First-principles data

[HSE06] wurtzite gallium mononitride (space group P63mc), complex formed by a gallium self-interstitial and phosphorus incorporated on the nitrogen sublattice, global-minimum configuration found for each charge state (remark: not checked against measurements): relaxation volume of the defect with charge +1, electron chemical potential at the VBM = 32.8 Å^3, Ω_rel for q = +1 with EF at the conduction-band minimum = 38.9 Å^3, dΔE_f/dε for (001) in-plane biaxial strain (positive in tension), q = +1, εF = 0 at the VBM = -414 meV/%, dE_f/dε for uniaxial stress ∥ [100] (ε > 0 in tension, q = +1, EF = E_VBM, min. over orientations) = -197 meV/%, maximum strain derivative of the defect formation energy over orientations, uniaxial tension along [100], charge state +1, Fermi level at the VBM = -84 meV/%
[RPBE//rev-vdW-DF2] adsorbed CH3OH → adsorbed CH3O + adsorbed H on Ru(10-15) bearing 1.2 adsorbed chd per nm², 1.69 nm² cell, chd: 1,3-cyclohexadiene: Ea from the adsorbed reactant = 0.53 eV, reverse reaction barrier with respect to separately adsorbed products = 1.30 eV